r²SCAN predicts that the antipolar Pbca phase of Hf<sub>0.5</sub>Zr<sub>0.5</sub>O<sub>2</sub> with Cr substituted on 18.8% of the cation sites and 4.69% of the O sites vacant for charge compensation (zero stress, one Hf<sub>13</sub>Zr<sub>13</sub>Cr<sub>6</sub>O<sub>61</sub> special quasirandom structure (SQS)) (remark: not checked against measurements) has a smallest pseudocubic lattice constant of 4.999 Å, an intermediate pseudocubic lattice parameter of 5.058 Å and a largest of the three pseudocubic cell lengths of 5.187 Å. GGA-PBEsol predicts that magnesium- and tungsten-codoped Hf<sub>0.5</sub>Zr<sub>0.5</sub>O<sub>2</sub>, space group Pbcn (No. 60), cation-site fractions 3.12% Mg and 3.12% W (zero stress, one Hf<sub>15</sub>Zr<sub>15</sub>MgWO<sub>64</sub> special quasirandom structure (SQS)) (remark: not checked against measurements) has a smallest pseudocubic lattice constant of 4.930 Å, an intermediate pseudocubic lattice parameter of 5.194 Å and a largest of the three pseudocubic cell lengths of 5.692 Å. GGA-PBEsol gives polar orthorhombic (Pca21) Hf0.5Zr0.5O2 with Sc on 12.5% of the cation sites and compensating vacancies on 3.12% of the O sites (clamped to the polar phase's (111) plane at -2% biaxial strain, in its own lowest orientation, one quasi-random Hf14Zr14Sc4O62 cell) (remark: not checked against measurements; the best-oriented polar phase is strongly distorted) a smallest pseudocubic lattice constant of 5.026 Å, an intermediate pseudocubic lattice parameter of 5.053 Å and a largest of the three pseudocubic cell lengths of 5.156 Å. GGA-PBEsol gives tetragonal (P42/nmc) Hf0.5Zr0.5O2 with Ti on 12.5% of the cation sites (clamped to the polar phase's (001) plane at -2% biaxial strain, in its own lowest orientation, one quasi-random Hf14Zr14Ti4O64 cell) (remark: not checked against measurements; the tetragonal cell is distorted, and is tetragonal only on average) a smallest pseudocubic lattice constant of 4.892 Å, an intermediate pseudocubic lattice parameter of 5.121 Å and a largest of the three pseudocubic cell lengths of 5.251 Å. r²SCAN predicts that Ba+Nb co-substituted ZrO<sub>2</sub> with the tetragonal P42/nmc structure (cation-site fractions: 6.25% Ba, 12.5% Nb) (zero stress, one Zr<sub>26</sub>Nb<sub>4</sub>Ba<sub>2</sub>O<sub>64</sub> special quasirandom structure (SQS)) (remark: not checked against measurements; the tetragonal cell is distorted, and is tetragonal only on average) has a smallest pseudocubic lattice constant of 5.144 Å, an intermediate pseudocubic lattice parameter of 5.162 Å and a largest of the three pseudocubic cell lengths of 5.371 Å. GGA-PBEsol gives tetragonal (P42/nmc) HfO2 with Nd on 6.25% of the cation sites and compensating vacancies on 1.56% of the O sites (clamped to the polar phase's (001) plane at 0% biaxial strain, in its own lowest orientation, one quasi-random Hf30Nd2O63 cell) (remark: not checked against measurements; the tetragonal cell is distorted, and is tetragonal only on average) a smallest pseudocubic lattice constant of 5.041 Å, an intermediate pseudocubic lattice parameter of 5.099 Å and a largest of the three pseudocubic cell lengths of 5.254 Å. r2SCAN+rVV10 gives P42/nmc tetragonal HfO<sub>2</sub>, Lu on 6.25% of cation sites, compensating O vacancies on 1.56% of O sites (ε<sub>xx</sub> = ε<sub>yy</sub> = -2% referred to the polar phase's (001) plane, this phase's own lowest-energy orientation, one SQS realization, Hf<sub>30</sub>Lu<sub>2</sub>O<sub>63</sub>) (remark: not checked against measurements) a smallest pseudocubic lattice constant of 4.929 Å, an intermediate pseudocubic lattice parameter of 5.104 Å and a largest of the three pseudocubic cell lengths of 5.134 Å. GGA-PBEsol predicts that antipolar orthorhombic (Pbca) Hf0.5Zr0.5O2 with Y on 12.5% of the cation sites and compensating vacancies on 3.12% of the O sites (clamped to the polar phase's (001) plane at 0% biaxial strain, in its own lowest orientation, one quasi-random Hf14Zr14Y4O62 cell) (remark: not checked against measurements) has a smallest pseudocubic lattice constant of 5.073 Å, an intermediate pseudocubic lattice parameter of 5.113 Å and a largest of the three pseudocubic cell lengths of 5.245 Å. GGA-PBEsol gives Gd:Hf<sub>0.75</sub>Zr<sub>0.25</sub>O<sub>2</sub> in the non-polar Pbcn phase, with Gd on 6.25% of cation sites and compensating V_O on 1.56% of O sites (zero stress, one Hf<sub>23</sub>Zr<sub>7</sub>Gd<sub>2</sub>O<sub>63</sub> special quasirandom structure (SQS)) (remark: not checked against measurements) a smallest pseudocubic lattice constant of 4.973 Å, an intermediate pseudocubic lattice parameter of 5.213 Å and a largest of the three pseudocubic cell lengths of 5.697 Å. r²SCAN gives non-polar orthorhombic (Pbcn) HfO2 with Ca on 3.12% of the cation sites and Mo on 3.12% of the cation sites (stress-free, one quasi-random Hf30CaMoO64 cell) (remark: not checked against measurements) a smallest pseudocubic lattice constant of 4.908 Å, an intermediate pseudocubic lattice parameter of 5.227 Å and a largest of the three pseudocubic cell lengths of 5.750 Å. r²SCAN predicts that polar orthorhombic (Pca21) Hf<sub>0.5</sub>Zr<sub>0.5</sub>O<sub>2</sub> with Ba on 3.12% of the cation sites and compensating vacancies on 1.56% of the O sites (ε<sub>xx</sub> = ε<sub>yy</sub> = +3% referred to the polar phase's (001) plane, this phase's own lowest-energy orientation, one SQS realization, Zr<sub>16</sub>Hf<sub>15</sub>BaO<sub>63</sub>) (remark: not checked against measurements) has a smallest pseudocubic lattice constant of 4.999 Å, an intermediate pseudocubic lattice parameter of 5.206 Å and a largest of the three pseudocubic cell lengths of 5.447 Å. r2SCAN+rVV10 predicts that orthorhombic antipolar Hf<sub>0.5</sub>Zr<sub>0.5</sub>O<sub>2</sub> (space group No. 61, Pbca) containing scandium on 12.5% and tungsten on 6.25% of its cation sites (zero stress, one Hf<sub>13</sub>Zr<sub>13</sub>Sc<sub>4</sub>W<sub>2</sub>O<sub>64</sub> special quasirandom structure (SQS)) (remark: not checked against measurements) has a smallest pseudocubic lattice constant of 4.995 Å, an intermediate pseudocubic lattice parameter of 5.052 Å and a largest of the three pseudocubic cell lengths of 5.222 Å. r2SCAN+rVV10 gives orthorhombic antipolar Hf<sub>0.5</sub>Zr<sub>0.5</sub>O<sub>2</sub> (space group No. 61, Pbca) containing barium on 3.12% and tungsten on 3.12% of its cation sites (zero stress, one Hf<sub>15</sub>Zr<sub>15</sub>BaWO<sub>64</sub> special quasirandom structure (SQS)) (remark: not checked against measurements) a smallest pseudocubic lattice constant of 5.033 Å, an intermediate pseudocubic lattice parameter of 5.087 Å and a largest of the three pseudocubic cell lengths of 5.253 Å. HSE predicts that P21/c Hf<sub>0.5</sub>Zr<sub>0.5</sub>O<sub>2</sub> co-doped with 12.5% Gd and 6.25% Si on the cation sublattice, charge-compensated by vacancies on 3.12% of O sites (zero stress, one Hf<sub>13</sub>Zr<sub>13</sub>Gd<sub>4</sub>Si<sub>2</sub>O<sub>62</sub> special quasirandom structure (SQS)) (remark: not checked against measurements) has a smallest pseudocubic lattice constant of 5.206 Å, an intermediate pseudocubic lattice parameter of 5.246 Å and a largest of the three pseudocubic cell lengths of 5.332 Å. LDA predicts that Sr+Ta co-substituted HfO<sub>2</sub> with the tetragonal P42/nmc structure (cation-site fractions: 3.12% Sr, 6.25% Ta) (zero stress, one Hf<sub>29</sub>Ta<sub>2</sub>SrO<sub>64</sub> special quasirandom structure (SQS)) (remark: not checked against measurements; the tetragonal cell is distorted, and is tetragonal only on average) has a smallest pseudocubic lattice constant of 5.041 Å, an intermediate pseudocubic lattice parameter of 5.044 Å and a largest of the three pseudocubic cell lengths of 5.088 Å. r²SCAN gives orthorhombic antipolar HfO<sub>2</sub> (space group No. 61, Pbca) containing silicon on 6.25% and titanium on 6.25% of its cation sites (zero stress, one Hf<sub>28</sub>Si<sub>2</sub>Ti<sub>2</sub>O<sub>64</sub> special quasirandom structure (SQS)) (remark: not checked against measurements) a smallest pseudocubic lattice constant of 4.962 Å, an intermediate pseudocubic lattice parameter of 5.052 Å and a largest of the three pseudocubic cell lengths of 5.178 Å. GGA-PBEsol predicts that polar orthorhombic (Pca21) Hf<sub>0.5</sub>Zr<sub>0.5</sub>O<sub>2</sub> with Gd on 12.5% of the cation sites and compensating vacancies on 3.12% of the O sites (ε<sub>xx</sub> = ε<sub>yy</sub> = 0% referred to the polar phase's (111) plane, this phase's own lowest-energy orientation, one SQS realization, Hf<sub>14</sub>Zr<sub>14</sub>Gd<sub>4</sub>O<sub>62</sub>) (remark: not checked against measurements) has a smallest pseudocubic lattice constant of 5.088 Å, an intermediate pseudocubic lattice parameter of 5.136 Å and a largest of the three pseudocubic cell lengths of 5.251 Å. GGA-PBEsol predicts that antipolar orthorhombic (Pbca) ZrO2 with La on 6.25% of the cation sites and W on 3.12% of the cation sites (stress-free, one quasi-random Zr29La2WO64 cell) (remark: not checked against measurements) has a smallest pseudocubic lattice constant of 5.061 Å, an intermediate pseudocubic lattice parameter of 5.106 Å and a largest of the three pseudocubic cell lengths of 5.268 Å. LDA gives polar o-HfO<sub>2</sub> with 6.25% of the cations replaced by Ce (ε<sub>xx</sub> = ε<sub>yy</sub> = +3% referred to the polar phase's (001) plane, this phase's own lowest-energy orientation, one SQS realization, Hf<sub>30</sub>Ce<sub>2</sub>O<sub>64</sub>) (remark: not checked against measurements) a smallest pseudocubic lattice constant of 4.904 Å, an intermediate pseudocubic lattice parameter of 5.156 Å and a largest of the three pseudocubic cell lengths of 5.356 Å. r²SCAN gives cerium-doped HfO<sub>2</sub>, orthorhombic, space group Pbcn (No. 60), 12.5% cation-site doping (ε<sub>xx</sub> = ε<sub>yy</sub> = -2% referred to the polar phase's (001) plane, this phase's own lowest-energy orientation, one SQS realization, Hf<sub>28</sub>Ce<sub>4</sub>O<sub>64</sub>) (remark: not checked against measurements) a smallest pseudocubic lattice constant of 4.983 Å, an intermediate pseudocubic lattice parameter of 5.183 Å and a largest of the three pseudocubic cell lengths of 5.743 Å. GGA-PBEsol predicts that tetragonal (P42/nmc) ZrO2 with Zn on 6.25% of the cation sites and Mo on 6.25% of the cation sites (stress-free, one quasi-random Zr28Zn2Mo2O64 cell) (remark: not checked against measurements; the tetragonal cell is distorted, and is tetragonal only on average) has a smallest pseudocubic lattice constant of 5.069 Å, an intermediate pseudocubic lattice parameter of 5.091 Å and a largest of the three pseudocubic cell lengths of 5.190 Å. GGA-PBEsol gives the nonpolar Pbcn phase of Hf<sub>0.5</sub>Zr<sub>0.5</sub>O<sub>2</sub> with 3.12% cation-site Al and 1.56% anion-site H substitution (zero stress, one Zr<sub>16</sub>Hf<sub>15</sub>AlO<sub>63</sub>H special quasirandom structure (SQS)) (remark: not checked against measurements) a smallest pseudocubic lattice constant of 4.941 Å, an intermediate pseudocubic lattice parameter of 5.181 Å and a largest of the three pseudocubic cell lengths of 5.674 Å. r²SCAN gives polar o-HfO<sub>2</sub> with 6.25% of the cations replaced by Sn (ε<sub>xx</sub> = ε<sub>yy</sub> = +2% referred to the polar phase's (111) plane, this phase's own lowest-energy orientation, one SQS realization, Hf<sub>30</sub>Sn<sub>2</sub>O<sub>64</sub>) (remark: not checked against measurements) a smallest pseudocubic lattice constant of 5.064 Å, an intermediate pseudocubic lattice parameter of 5.091 Å and a largest of the three pseudocubic cell lengths of 5.320 Å. r2SCAN+rVV10 predicts that the antipolar Pbca phase of Hf<sub>0.5</sub>Zr<sub>0.5</sub>O<sub>2</sub> with Ho substituted on 12.5% of the cation sites and 3.12% of the O sites vacant for charge compensation (zero stress, one Hf<sub>14</sub>Zr<sub>14</sub>Ho<sub>4</sub>O<sub>62</sub> special quasirandom structure (SQS)) (remark: not checked against measurements) has a smallest pseudocubic lattice constant of 5.061 Å, an intermediate pseudocubic lattice parameter of 5.125 Å and a largest of the three pseudocubic cell lengths of 5.258 Å. r²SCAN predicts that the monoclinic P21/c phase of Hf<sub>0.5</sub>Zr<sub>0.5</sub>O<sub>2</sub> with 3.12 cat.% Mg, a compensating O-vacancy site fraction of 1.56% and an uncompensated one of 1.56% (zero stress, one Zr<sub>16</sub>Hf<sub>15</sub>MgO<sub>62</sub> special quasirandom structure (SQS)) (remark: not checked against measurements) has a smallest pseudocubic lattice constant of 5.136 Å, an intermediate pseudocubic lattice parameter of 5.191 Å and a largest of the three pseudocubic cell lengths of 5.307 Å.